amorphous Ti69Ta17Mo8W6 / r2SCAN meta-GGA (remark: a learned potential made the glass) / density 7.936 g/cm³ / mean coordination number (MCN) 12.4 / mean bond distance 2.913 Å / energy of formation from the elements 0.137 eV per atom